Compound & Symmetry & Case & Functional & Remark & Surface formation energy [J/m^2] \\
\hline
(010) PtNiSi2 surface & Pmn21 & film 10.8 angstroms in thickness & WC & - & 2.11 \\
YB12 (yttrium dodecaboride) & Fm-3m & (001) slab, film 11.2 angstroms in thickness & PET-OMat-S (machine-learned potential) & - & 3.34 \\
TaNbC2 & P4/mmm & (110) surface, 8.9 Å film & DFT (PBEsol) & - & 1.76 \\
(110) Heusler VMn2Al surface & Fm-3m & film 8.1 angstroms in thickness & DFT (PBEsol) & doubtful & 2.74 \\
W2Mo & Fmmm & (010) surface, 6.7 Å film & DFT (PBEsol) & - & 3.48 \\
(100) CdHgZnTe3 surface & Imm2 & film 9.0 angstroms in thickness & DFT (PBEsol) & - & 0.25 \\
(001) rutile iridium oxide surface & - & film 6.3 angstroms in thickness & DFT (PBE) & doubtful: it includes the strain energy of another functional's geometry & 2.25 \\
(100) NiFe surface & Pmmn & film 3.8 angstroms in thickness & MEAM (force field) & - & 2.20 \\